First-principles data

With rev-vdW-DF2, we obtain for an adlayer of Cp on Si-terminated tetragonal MoSi2(112) (1.65 nm² cell) (remark: not checked against measurements; the surface itself rearranges; a forced packing, past saturation) a mean formation energy per adsorbate (6.1 per nm², against CH4(g) and H2(g)) of 6.21 eV.
Calculations on Br-adatom-covered β-Mo2N(001) (Mo/N-terminated) (supercell area of 1.08 nm²) with r2SCAN+rVV10//rev-vdW-DF2 (remark: not checked against measurements) yield a mean formation energy per adsorbate (0.9 per nm², against Br2(g)) of -2.98 eV, a mean formation energy per adsorbate (1.9 per nm², against Br2(g)) of -2.99 eV, a mean formation energy per adsorbate (3.7 per nm², against Br2(g)) of -2.94 eV, a mean formation energy per adsorbate (5.6 per nm², against Br2(g)) of -2.89 eV, a mean formation energy per adsorbate (6.5 per nm², against Br2(g)) of -2.71 eV and a mean formation energy per adsorbate (7.4 per nm², against Br2(g)) of -2.51 eV.
With optB88-vdW//rev-vdW-DF2, we obtain for F-covered Ru(0001) surface (atomic F adlayer) (supercell area of 1.02 nm²) a mean formation energy per adsorbate (1.0 per nm², against F2(g)) of -3.14 eV, a mean formation energy per adsorbate (3.9 per nm², against F2(g)) of -3.13 eV, a mean formation energy per adsorbate (5.9 per nm², against F2(g)) of -3.13 eV, a mean formation energy per adsorbate (7.9 per nm², against F2(g)) of -3.10 eV, a mean formation energy per adsorbate (9.8 per nm², against F2(g)) of -3.02 eV and a mean formation energy per adsorbate (11.8 per nm², against F2(g)) of -2.95 eV.
With rev-vdW-DF2, we obtain for (CH3)3CN adlayer on Si-terminated TaSi2(10-12) (supercell area of 2.04 nm²) (remark: not checked against measurements; the surface itself rearranges; a forced packing, past saturation) a mean formation energy per adsorbate (4.4 per nm², against CH4(g), NH3(g) and H2(g)) of 2.67 eV.
Calculations on an adsorbed CH3C5H4 layer on iridium (211) (supercell area of 1.09 nm²) with r2SCAN+rVV10//rev-vdW-DF2 (remark: not checked against measurements; a forced packing, past saturation) yield a mean formation energy per adsorbate (3.7 per nm², against CH4(g) and H2(g)) of 5.27 eV.
Calculations on an adlayer of dmap on Ni(111) (0.85 nm² cell, dmap: 1-dimethylamino-2-propoxide) with optB88-vdW//rev-vdW-DF2 (remark: not checked against measurements) yield a mean formation energy per adsorbate (1.2 per nm², against CH4(g), H2O(g), NH3(g) and H2(g)) of 2.91 eV, a mean formation energy per adsorbate (2.4 per nm², against CH4(g), H2O(g), NH3(g) and H2(g)) of 3.29 eV, a mean formation energy per adsorbate (3.5 per nm², against CH4(g), H2O(g), NH3(g) and H2(g)) of 3.63 eV and a mean formation energy per adsorbate (4.7 per nm², against CH4(g), H2O(g), NH3(g) and H2(g)) of 3.93 eV.
With rev-vdW-DF2, we obtain for CHC* on W(110) (supercell area of 1.14 nm²) (remark: a forced packing, past saturation) a mean formation energy per adsorbate (7.9 per nm², against CH4(g) and H2(g)) of 1.73 eV.
With r2SCAN+rVV10//rev-vdW-DF2, we obtain for an adlayer of oxygen atoms on the Si/Ti-terminated (131) facet of TiSi2 in the C54 structure (unit cell with a < b < c) (supercell area of 1.11 nm²) (remark: not checked against measurements; the surface itself rearranges) a mean formation energy per adsorbate (8.1 per nm², against O2(g)) of -4.14 eV and a mean formation energy per adsorbate (10.9 per nm², against O2(g)) of -4.06 eV.
With RPBE//rev-vdW-DF2, we obtain for an adlayer of SiH3 on Si-terminated HfSi(210) (axes b < c < a) (1.07 nm² cell) (remark: not checked against measurements) a mean formation energy per adsorbate (6.5 per nm², against SiH4(g) and H2(g)) of -0.06 eV and a mean formation energy per adsorbate (8.4 per nm², against SiH4(g) and H2(g)) of 0.29 eV.
Calculations on CH3C adlayer on Al-terminated RuAl(100) (supercell area of 1.07 nm²) with rev-vdW-DF2 (remark: not checked against measurements) yield a mean formation energy per adsorbate (0.9 per nm², against CH4(g) and H2(g)) of 2.73 eV, a mean formation energy per adsorbate (2.8 per nm², against CH4(g) and H2(g)) of 2.69 eV, a mean formation energy per adsorbate (3.7 per nm², against CH4(g) and H2(g)) of 2.68 eV, a mean formation energy per adsorbate (4.7 per nm², against CH4(g) and H2(g)) of 2.68 eV, a mean formation energy per adsorbate (5.6 per nm², against CH4(g) and H2(g)) of 2.68 eV and a mean formation energy per adsorbate (6.5 per nm², against CH4(g) and H2(g)) of 2.70 eV.
Calculations on H-covered CoSi2(111) surface with Si termination (atomic H adlayer) (supercell area of 1.12 nm²) with RPBE//rev-vdW-DF2 (remark: not checked against measurements) yield a mean formation energy per adsorbate (21.5 per nm², against H2(g)) of 0.01 eV and a mean formation energy per adsorbate (23.3 per nm², against H2(g)) of 0.07 eV.
Calculations on an overlayer of CH3C on the N-terminated (10-11) surface of ε-TaN (supercell area of 1.12 nm²) with optB88-vdW//rev-vdW-DF2 (remark: not checked against measurements; the surface itself rearranges; lies above a mixture of thinner and denser layers in rev-vdW-DF2) yield a mean formation energy per adsorbate (8.0 per nm², against CH4(g) and H2(g)) of 2.03 eV.
Calculations on CH3CH(CH3)O adlayer on Al-terminated Al3Ti(110) (supercell area of 1.4 nm²) with rev-vdW-DF2 (remark: not checked against measurements; the surface itself rearranges) yield a mean formation energy per adsorbate (5.7 per nm², against CH4(g), H2O(g) and H2(g)) of 1.06 eV.
Calculations on an adlayer of CN on Rh(111) (1.01 nm² cell) with r2SCAN+rVV10//rev-vdW-DF2 (remark: the slab's lower magnetic state isn't used) yield a mean formation energy per adsorbate (1.0 per nm², against CH4(g), NH3(g) and H2(g)) of 2.32 eV, a mean formation energy per adsorbate (2.0 per nm², against CH4(g), NH3(g) and H2(g)) of 2.34 eV, a mean formation energy per adsorbate (4.0 per nm², against CH4(g), NH3(g) and H2(g)) of 2.39 eV, a mean formation energy per adsorbate (6.0 per nm², against CH4(g), NH3(g) and H2(g)) of 2.55 eV, a mean formation energy per adsorbate (7.0 per nm², against CH4(g), NH3(g) and H2(g)) of 2.66 eV and a mean formation energy per adsorbate (7.9 per nm², against CH4(g), NH3(g) and H2(g)) of 2.78 eV.
With r2SCAN+rVV10//rev-vdW-DF2, we obtain for NH2 adlayer on Si-terminated NbSi2(10-12) (supercell area of 1.53 nm²) (remark: not checked against measurements; the surface itself rearranges; at best metastable in rev-vdW-DF2; may be far too high, as forms that rebuild the surface were set aside) a mean formation energy per adsorbate (14.3 per nm², against NH3(g) and H2(g)) of -0.36 eV.
With rev-vdW-DF2, we obtain for BH* on Cu(111) (supercell area of 0.9 nm²) (remark: lies above a mixture of thinner and denser layers in rev-vdW-DF2) a mean formation energy per adsorbate (4.4 per nm², against BH3(g) and H2(g)) of -1.02 eV, a mean formation energy per adsorbate (8.9 per nm², against BH3(g) and H2(g)) of -1.03 eV and a mean formation energy per adsorbate (13.3 per nm², against BH3(g) and H2(g)) of -0.99 eV.